Simulation summary

When ordered Ba$_{0.5}$Ca$_{0.5}$CrO$_3$ (space group P4/mmm) ((001) in-plane biaxial strain of -3%) is calculated with DFT-PBE (remark: not the ground state; doubtful), the total magnetic moment per atom is 0.4 μB/atom.